Compound, Symmetry, Theory, Result
orthorhombic intermetallic WPd6Pt, Amm2, r2SCAN meta-GGA, formation energy -0.1 eV per atom
tetragonal intermetallic ZrNbIr6, P4/mmm, r2SCAN meta-GGA, formation energy -0.8 eV per atom
orthorhombic AlF6Li3, -, HSE06 hybrid DFT, calculated band gap 10.7 eV
Ti2NbRh5, Pbam, r2SCAN meta-GGA, formation energy -0.7 eV per atom
trigonal BrCl3H2Sc2, P3m1, r²SCAN+rVV10, mean electron effective mass 4.90 electron masses
triclinic C11H13N5O4S, P-1, r²SCAN+rVV10, mean electron effective mass 13.00 electron masses
tetragonal intermetallic PtAu5Zn8, I-4, r2SCAN meta-GGA, volume 16 Å³ per atom
CaCuAg2Al2, Cmmm, r2SCAN meta-GGA, interband ε2 (3 eV) 7.4; interband ε2 (5 eV) 5.6
hexagonal strontium rhodium tin silicide (SrRh6Sn3Si), P-6m2, r2SCAN meta-GGA, states at the Fermi level 0.53 per eV per atom
monoclinic intermetallic Mg2In5Bi4, P2/m, r²SCAN+rVV10, permittivity at 633 nm (ε1) -22; permittivity at 633 nm (ε2) 36
triclinic thallium hafnium sulfide (Tl4HfS4), P-1, r²SCAN+rVV10 shifted to the HSE06 gap, calculated onset above band gap 0.26 eV; onset of direct absorption at 10 per μm 2.70 eV; direct absorption at 589 nm 0.00 per μm; efficiency of an ideal solar cell 0.5 μm thick by direct absorption 14.3 %
cubic francium lithium thallium bromide (Fr2LiTlBr6), Fm-3m, r²SCAN+rVV10, nearest neighbours (Li–Br) 2.73 Å; nearest neighbours (Tl–Br) 2.76 Å; nearest neighbours (Fr–Br) 3.88 Å
monoclinic chromium iron gallium nitride (CrFe2GaN), C2/m, r2SCAN meta-GGA, mean Bader basin volume (Cr) 10.6 Å³; mean Bader basin volume (Fe) 11.2 Å³; mean Bader basin volume (Ga) 16.2 Å³; mean Bader basin volume (N) 8.9 Å³
rhombohedral calcium cadmium chloride (CaCd2Cl6), R3, r2SCAN meta-GGA, r2SCAN gap without the coupling 4.28 eV
orthorhombic Cl3IPdRb2, Amm2, r²SCAN+rVV10, mean electron effective mass 0.86 electron masses
tetragonal MnNPaSe2, P4/nmm, r2SCAN meta-GGA, net magnetic moment 0.0 μB per atom
tetragonal intermetallic Ba2Au7Zn, P-4m2, r2SCAN meta-GGA, field gradient Vzz (Ba) -1.21 ×10²¹ V/m²; field gradient's asymmetry (Ba) 0.85; quadrupole coupling size (Ba) 6.88 MHz; highest NQR line (Ba) 3.83 MHz; field gradient Vzz (Zn) 2.95 ×10²¹ V/m²; field gradient's asymmetry (Zn) 0.00
tetragonal Al2Cu2PdRhTi2, P-4m2, r2SCAN meta-GGA, quadrupole coupling size (Al) 0.940 MHz; highest NQR line (Al) 0.255 MHz
Sn2GeTe3, Pm, HSE06 hybrid DFT, calculated band gap 0.3 eV
L11 PdPt, -, r2SCAN meta-GGA, nearest neighbours (Pd–Pd) 2.76 Å; nearest neighbours (Pt–Pt) 2.76 Å
tetragonal intermetallic SrCaMgZn, P4mm, r2SCAN meta-GGA, unscreened plasma energy of free electrons 4.52 eV; least unscreened plasma energy over polarisations 4.21 eV; lowest plasmon 9.11 eV; plasmonic quality −ε1/ε2 at 633 nm 0.57; sunlight absorbed by an opaque piece 32 %; daylight through a 10 nm film 39 %
orthorhombic intermetallic Rh2TaIn, Pmmm, r2SCAN meta-GGA, interband ε2 (0.5 eV) 47; interband ε2 (0.75 eV) 21; interband ε2 (1 eV) 18; interband ε2 (1.25 eV) 15; interband ε2 (1.5 eV) 16; interband ε2 (2 eV) 18
orthorhombic vanadium manganese silicide (V2Mn3Si), Cmmm, r2SCAN meta-GGA, interband ε2 (3 eV) 20; interband ε2 (5 eV) 11
monoclinic C11H14Cl2O, P21, HSE06 hybrid DFT, calculated least direct gap 4.64 eV; calculated band gap with spin-orbit coupling 4.64 eV